Task: estimate the CCSD(T)//ωB97X-D3(BJ) result for the gas-phase dissociation GeH2(iPr) → GeH2 + iPr (remark: not checked against measurements).
Answer: 0 K bond dissociation energy 1.91 eV

Task: estimate the ωB97M-V/C-PCM//B3LYP-D4 result for the aqueous cleavage of the Sn-O bond of Sn(CH3)(OH)2-OSn(OH)2CH3 (a cluster model of a tin-oxo resist) by HF with H3O⁺ (with 3 extra waters treated explicitly, 1 mol L⁻¹ preassembled etchant, metal first coordinates the incoming group) (remark: this method missed its lab check; the metal has fewer neighbors than in many solids, so may react far more easily than its film; the metal may hold too few waters; ωB97M-V's barriers on metals are below measured ones; forms with a further bridge, which can be much lower, were left out).
Answer: Δ‡G at 25 °C (greatest increase from the reactants or any preceding local minimum) 52.3 kJ/mol and log10 of the pseudo-first-order Eyring rate constant per bond in s⁻¹ at 25 °C and 1 mol/L preassociated etchant 3.6

Q: What does LAK with a full core hole on r2SCAN geometries give for an O atom (neighbours In at 2.14 Å (which has 6 O), In at 2.19 Å (6 O), In at 2.19 Å (6 O), In at 2.35 Å (6 O)) in amorphous InGaO_x (In/Ga = 3/1) (undefected host, quenched structure no. 4, broadening width 1 eV, energies corrected to reproduce the experimental peak in ZnO) (remark: not checked against measurements; a learned potential made the glass)?
A: The maximum cross-section σ_max of the 1st of 3 O K-edge absorption peaks is 1.03 Mb, the O K-edge XAS peak cross-section (peak 2 of 3) is 0.73 Mb and the σ_abs at the 3rd of 3 O K-edge peaks is 0.85 Mb.

Task: estimate the r2SCAN+rVV10//rev-vdW-DF2 result for CH2CHCHCH2 on Ru(10-15) (remark: the same calculation in rev-vdW-DF2 missed its lab check on binding energies).
Answer: Gibbs free energy change on adsorption (harmonic) at 200 °C and 10 Pa -2.25 eV, Gibbs free energy change on adsorption (harmonic) at 300 °C and 10 Pa -1.97 eV and Gibbs free energy change on adsorption (harmonic) at 400 °C and 10 Pa -1.70 eV

Q: What does r2SCAN ΔSCF on r2SCAN+rVV10 geometries give for a C atom (in a molecule with no bond to the surface; bonded to N and 2 C; C-N 1.38 Å, C-C 1.40 to 1.41 Å) of intact adsorbed benzotriazole on CH3-functionalized a-SiO2 with 4.1 Si-CH3 sites per nm² (surface coverage 0.69 nm⁻²) (remark: not checked against measurements; one small patch, and a learned potential made the glass)?
A: The core-level C 1s binding-energy shift (relative to C bonded to N and 2 C in gaseous benzotriazole, 1.38, 1.40 and 1.41 Å from its heavy neighbours) is -1.20 eV, the initial-state part of the C 1s shift (relative to C bonded to N and 2 C in gaseous benzotriazole, 1.38, 1.40 and 1.41 Å from its heavy neighbours) is -0.34 eV and the final-state (screening) part of the C 1s shift (relative to C bonded to N and 2 C in gaseous benzotriazole, 1.38, 1.40 and 1.41 Å from its heavy neighbours) is -0.86 eV.

Q: What does r²SCAN give for ZrO2 in the polar orthorhombic (Pca2₁) phase with anion-site N (3.12%) and compensating vacancies on 1.56% of the O sites (single-domain (001)-oriented film, 0% biaxial strain, Zr32O61N2 supercell, axis 1 along the long axis, axis 3 along the polarization referenced to fluorite) (remark: not checked against measurements)?
A: The elastic constant C44 is 81 GPa, the elastic constant C55 is 79 GPa and the elastic constant C66 is 112 GPa.

Q: What does HSE06 on r2SCAN+rVV10 geometries give for a freestanding (100)-oriented rutile TiO2 (P42/mnm) film 6 cation layers thick (lateral cell dimensions optimized, as-cut areas used, no adsorbates) (remark: not checked against measurements; these methods wrongly put other TiO2 phases below rutile)?
A: The relative energy with respect to the bulk rutile phase (P42/mnm) is 204.3 meV per cation.

Q: What does PBE0-D3(BJ) give for gaseous Sc(Me-amd)3 (Me-amd: N,N'-dimethylacetamidinate)?
A: The shortest bond length from the central Sc to a ligand N atom is 2.188 Å, the r_max(Sc–N) between the central atom and its ligands is 2.191 Å, the central-atom Sc partial charge, IAO scheme is 1.37 e and the QTAIM charge on the central Sc atom is 2.11 e.